Cs₂Mn₃Te₄ (space group C222) (transition: Curie) was studied in PBE force theorem, where its Curie-Weiss temperature by the force theorem equals -1448 K.
MnBr₂ (space group P1̄) (transition: Curie) was studied in PBE force theorem, where its Curie-Weiss temperature by the force theorem equals -351 K. When MnBr2 (phase not stated) is measured, the Curie-Weiss temperature is -2 K (70 to 180 K).
TiFe₄Co₅ (space group P4/m) (transition: Curie) was studied in PBE force theorem, where its Curie-Weiss temperature by the force theorem equals 1678 K, its magnon bandwidth by the force theorem equals 902 meV and its spin-wave stiffness by the force theorem equals 514 meV Å².
ScMnCo (space group Imma) (transition: Curie) was studied in PBE force theorem, where its Curie-Weiss temperature by the force theorem equals 585 K, its magnon bandwidth by the force theorem equals 581 meV and its spin-wave stiffness by the force theorem equals 369 meV Å².
Within PBE force theorem, Sr₂CrRuO₆ (space group I4/m) (transition: Curie) is found to have a Curie-Weiss temperature by the force theorem of -640 K.
FeV₂Se₄ (space group C2/m) (transition: Néel) was studied in PBE force theorem, where its Curie-Weiss temperature by the force theorem equals -237 K.
Mn₂Ge (space group P6₃/mmc) (transition: Néel) was studied in PBE force theorem, where its Curie-Weiss temperature by the force theorem equals -202 K.
Lu₂Co₁₇ (space group R3̄m) (transition: Curie) was studied in PBE force theorem, where its Curie-Weiss temperature by the force theorem equals 1514 K, its magnon bandwidth by the force theorem equals 692 meV and its spin-wave stiffness by the force theorem equals 742 meV Å².